| formula | symmetry | system | method | remark | result |
|---|---|---|---|---|---|
| alpha-Al2O3 | - | (N_O–Ge_Al) defect complex | HSE06 | - | metastable (3+/2+) level relative to the valence band maximum 0.49 eV; metastable (3+/2+) level's depth below the conduction band minimum 7.62 eV; metastable (0/−) level relative to the valence band maximum 6.57 eV; metastable (0/−) level's depth below the conduction band minimum 1.54 eV; metastable (−/2−) level relative to the valence band maximum 6.28 eV; metastable (−/2−) level's depth below the conduction band minimum 1.83 eV |
| bixbyite In2O3 | - | (Ti_In–C_O) defect complex | r2SCAN | - | metastable (4+/3+) level relative to the valence band maximum 1.25 eV; metastable (3+/2+) level relative to the valence band maximum 0.98 eV |
| wurtzite GaN | - | (H_i–Si_Ga) defect complex | r2SCAN | - | metastable (+/0) level relative to the valence band maximum 0.84 eV |
| ordered Hf0.5Zr0.5O2 | Pc | (Vac_Hf–Ta_Hf) defect complex, ordered arrangement of the alloy atoms | HSE06 | - | metastable (−/2−) level relative to the valence band maximum 1.95 eV; metastable (−/2−) level's depth below the conduction band minimum 3.63 eV; metastable (2−/3−) level relative to the valence band maximum 1.60 eV; metastable (2−/3−) level's depth below the conduction band minimum 3.98 eV |
| zinc-blende InP | F-43m | (O_P–Be_In) defect complex | HSE06 | - | metastable (2+/+) level relative to the valence band maximum 0.83 eV; metastable (2+/+) level's depth below the conduction band minimum 0.52 eV |
| m-HfO2 | - | (S_O–C_O) defect complex | HSE06 | a level of C_O–S_O may be missing | metastable (3+/2+) level relative to the valence band maximum 2.12 eV; metastable (3+/2+) level's depth below the conduction band minimum 3.57 eV; metastable (0/−) level relative to the valence band maximum 4.25 eV; metastable (0/−) level's depth below the conduction band minimum 1.43 eV; metastable (−/2−) level relative to the valence band maximum 3.41 eV; metastable (−/2−) level's depth below the conduction band minimum 2.28 eV |
| monoclinic Ga2O3 | - | (O_i–Sn_Ga) defect complex | HSE06 | - | metastable (0/−) level relative to the valence band maximum 2.46 eV; metastable (0/−) level's depth below the conduction band minimum 1.73 eV |
| rutile GeO2 | P42/mnm | (N_O–Ga_Ge) defect complex | HSE06 | Ga_Ge–N_O(+3) has rearranged away from the named sites | metastable (3+/2+) level relative to the valence band maximum 1.57 eV; metastable (3+/2+) level's depth below the conduction band minimum 2.17 eV |